Calculations on the (0001) alpha-B surface (space group R-3m) (thickness t = 4.2 Å) with PBE yield a work function of 5.16 eV. In experiments on B (phase not stated), the work function is 4.45 eV (relatively uncertain, thermionic emission).

Calculations on the (11-20) surface of HfTi2 (space group P-6m2) (11.6 Å film) with PBEsol yield a work function of 4.41 eV.

With r2SCAN, we obtain for the (111) L12 CuNi3 surface (thickness t = 4.0 Å) (remark: doubtful) a work function of 4.96 eV.

Calculations on the (110) tetragonal GdC2 surface (thickness t = 5.2 Å) with PBEsol (remark: not the ground state) yield a work function of 2.64 eV.

With HSE06, we obtain for the (110) surface of CaB6 (space group Pm-3m) (14.6 Å film) a work function of 5.03 eV. When CaB6 (Pm-3m) is measured, the work function is 2.9 eV (effective Richardson value, thermionic emission).

With r2SCAN, we obtain for the (11-20) surface of NbC (space group P63/mmc) (7.8 Å film) a work function of 3.66 eV. As measured, NbC (Fm-3m) has a work function of 3.8 eV.

With r2SCAN, we obtain for the (001) monoclinic AgCu6 surface (space group C2/m) (thickness t = 5.7 Å) a work function of 4.37 eV.

With PBE, we obtain for the (10-10) trigonal ZrTi2N3 surface (space group P-3m1) (thickness t = 5.4 Å) a work function of 4.07 eV.